- wurtzite GaN, Rh in an interstitial position (Rh(i)), charge +2, spin 1/2, about Cs symmetry, nucleus: Ga with 4 N at 1.82 to 2.07 Å and 1 Rh at 2.29 Å, 2.29 Å from the atom with the most spin: HSE06 ⁶⁹Ga nuclear quadrupole coupling eQV_zz/h -67.4 MHz, EFG asymmetry parameter η 0.17, integrated spin magnetization in the atom's Voronoi volume -0.004 electrons, s-projected spin magnetization within the atom's PAW sphere -0.002 electrons, atomic p spin population ρ_p (PAW sphere) -0.001 electrons, N_d↑ − N_d↓ in the atom's PAW sphere -0.001 electrons
- β-Ga2O3, Li–Zn complex (Li(i)–Zn(Ga)), charge +2, spin 1, on the Ga site with 4 O at a mean 1.84 Å, about Cs symmetry, nucleus: Ga with 4 O at 1.82 to 1.86 Å, 3.25 Å from the atom with the most spin, mean of 2 alike: HSE06 ⁶⁹Ga nuclear quadrupole coupling eQV_zz/h 18.3 MHz, EFG asymmetry parameter η 0.88, integrated spin magnetization in the atom's Voronoi volume -0.002 electrons, s-projected spin magnetization within the atom's PAW sphere -0.001 electrons, atomic p spin population ρ_p (PAW sphere) -0.002 electrons, N_d↑ − N_d↓ in the atom's PAW sphere 0.001 electrons